First-principles data

A Sn atom (bonded to 4 Cl, and to O of the surface) of intact adsorbed SnCl4 on hydroxylated monoclinic HfO2(-111), with 2.3 terminal OH and 2.3 bridging OH per nm² (coverage 0.76 per nm²) was studied in PBEsol ΔSCF on r2SCAN+rVV10 geometries (remark: not checked against measurements; a bond of the surface opens), where its Sn 3d5/2 chemical shift referenced to the tin atom bonded to 4 Cl in the free SnCl4 molecule equals -2.03 eV.